DFT results

Pt2TaS2Se4 in P3m1 / r²SCAN+D3(BJ) / volume 21.2 Å³/atom
Pt3CoW2Ti2Si8 in C2/m, under an applied pressure of 4 GPa / DFT (PBEsol) / volume 13.8 Å³/atom
TiBiF6 in R-3 / DFT (PBEsol) / volume 16.5 Å³/atom
VMo3S8 in P-6m2, under an applied pressure of 4.5 GPa / rev-vdW-DF2 / volume 16.4 Å³/atom